r²SCAN predicts that Co2Ru2GaAl3 (P4/nmm) has an enthalpy of formation of -0.55 eV per atom. r²SCAN gives Mn2C (Pnnm) an enthalpy of formation of -0.08 eV per atom. r2SCANh predicts that Sn8Zn16O31Se (Cm) has an enthalpy of formation of -1.67 eV per atom. r2SCAN+rVV10 gives Ga3CsTe4 (Pbam) an enthalpy of formation of -0.63 eV per atom. HSE06 gives TiGeO4 (Cmcm) an enthalpy of formation of -2.32 eV per atom. r²SCAN predicts that Pd9Ni3Ti4 (P63/mmc) has an enthalpy of formation of -0.57 eV per atom. r²SCAN gives TcW7TaLu15O48 (P1) an enthalpy of formation of -3.22 eV per atom. HSE06 gives SnInRh3S2 (R-3m) (spin-paired calculation) an enthalpy of formation of -0.75 eV per atom. r²SCAN gives Co3Ca (Cmcm) an enthalpy of formation of 0.25 eV per atom. r²SCAN gives L12 Pt3Ge an enthalpy of formation of -0.21 eV per atom. r2SCAN+rVV10 predicts that MoTa3S8 (Ama2) has an enthalpy of formation of -1.13 eV per atom. r²SCAN predicts that rock-salt VC (Fm-3m) (no spin) has an enthalpy of formation of -0.54 eV per atom. When VC (B1, Fm-3m) is measured, the formation enthalpy is -105.1 kJ/mol (298 K).